| crystal | symmetry | system | method | remark | result | expt. |
|---|---|---|---|---|---|---|
| SnSSe | P2_1/m | isolated sheet, 3-layer stack | HSE06@PBE | - | calculated direct gap Eg,dir 1.576 eV | - |
| tiemannite (HgSe) | - | - | DFT-PBE | - | unit cell dimension a 6.271 Å; density ρ 7.530 g/cm³; average distance from each atom to its closest neighbor 2.715 Å; mean Hg–neighbor distance (4 nearest neighbors) 2.715 Å | a = 6.069 Å (tiemannite), density = 8.3 g/cm³ (tiemannite) |
| Na3LiBr2Cl2 | Cmm2 | - | PET-OMat-S (machine-learned potential) | - | K0 16 GPa | - |
| SnGeCSi9 | Cm | Co-for-Si substitution (Co(Si)) (site 6 of 9), 11.1% Co substitution | DFT-PBEsol | - | mean dopant-site bond length (CN = 4) 2.288 Å; lattice volume change on a per-atom basis -14.19 % | - |
| HfMoSi (hafnium molybdenum silicide) | Pnma | - | DFT-PBE | - | DOS near EF (about ±0.4 eV) 0.430 states/eV per atom | - |
| LaCuGa3 | I4mm | neutral Ga vacancy (5-fold site), 25-atom cell | r2SCAN+SOC | - | DOS near EF (about ±0.4 eV) 0.371 states/eV per atom | - |
| BaFe2OS2 | Pmmn | (100) surface plane, 7.7 Å slab | DFT-PBEsol | - | total magnetic moment per atom 1.1 μB/atom | - |
| Al3InGaP3As2 | Pm | - | MACE-MPA-0 (machine-learned potential) | - | ΔEf -0.4 eV per atom | - |
| TiW2 | P-3m1 | (0001) surface, 13.7 Å film | PET-MAD-S 1.6 (machine-learned potential) | - | surface energy 4.0 J m⁻² | - |
| CdS (cadmium sulfide) | - | thin (11-20)-oriented layer, about 8 Å thick, with tellurium in place of the outermost sulfur | DFT (LDA) | - | electron affinity 4.1 eV | - |
| Al4As3PO16 | I-4 | - | MACE-MPA-0+D3(BJ) (machine-learned potential) | - | Voigt–Reuss–Hill shear modulus 18.53 GPa; Young's modulus E in the Hill approximation 42.42 GPa; elastic tensor component C11 36.94 GPa; elastic tensor component C12 1.44 GPa; elastic tensor component C13 15.66 GPa; elastic tensor component C33 49.44 GPa | - |
| Sn2GeSe6 | P-31m | isolated sheet, layer count 1 | SevenNet-0+D3(BJ) (machine-learned potential) | - | cleaving energy 0.3 J m⁻² | - |
| brucite-type H2ZnO2 | - | isolated sheet, 3-layer stack | PBEsol+D3(BJ)+U | - | electron affinity 1.3 eV | - |
| rutile-type SiO2 | - | (101) surface plane, 4.5 Å slab | HSE06@PBE | - | electron affinity 1.8 eV | SiO2 (phase not stated): electron affinity = 0.9 eV |
| SnGeSi4O12 | C2 | - | DFT-PBEsol | - | ΔEf -2.4 eV per atom | - |
| Li2TaNbO6 (lithium tantalum niobium oxide) | R-3 | - | DFT-PBEsol | - | lowest optical phonon frequency at Γ (imaginary shown as negative) -77.02 1/cm; mean electronic dielectric constant ε∞ 5.911; directionally averaged long-wavelength refractive index 2.431; optical birefringence (extraordinary minus ordinary) 0.110 | - |
| GaNbC2 | P63mc | (10-10) surface, 5.9 Å film | HSE06@PBE | - | calculated electronic band gap 0.6 eV | - |
| Hf3Rh3Si2Ge | P3 | - | r2SCAN+rVV10 | - | DOS near EF (about ±0.4 eV) 0.517 states/eV per atom | - |
| Cu2CdGeTe4 | C2 | As-for-Te substitution (As(Te)) (site 1 of 2), +0.75% (110) epitaxial strain, dopant fraction 1/20 | PET-MAD-S 1.6 (machine-learned potential) | - | ΔE_sub 0.8 eV | - |
| dhcp Al | P6_3/mmc | neutral single vacancy (V(Al)) (site 2 of 2), 48-atom simulation cell | DFT-PBEsol | - | mean radial shift ⟨Δr⟩ of the defect's first neighbours (negative if inward) -0.049 Å; maximum change in position of a host atom 0.061 Å | - |
| SrHfTe6 (strontium hafnium telluride) | Amm2 | isolated sheet, 2-layer stack | PBE+D3(BJ) | doubtful | work function φ 5.0 eV | - |
| BiSbSeTe2 | - | isolated sheet | DFT (LDA) | doubtful | ionization potential 5.6 eV | - |
| full-Heusler MnNi2Ge | - | - | DFT-PBEsol | - | V/N 12 A^3/atom | - |
| MnFe2 intermetallic | P-3m1 | (0001) surface plane, 7.3 Å slab | DFT-PBE | doubtful | DOS near EF (about ±0.2 eV) 1.400 states/eV per atom; spin polarisation near the Fermi level -7.33 %; highest spin moment of any atom 2.732 μ_B | - |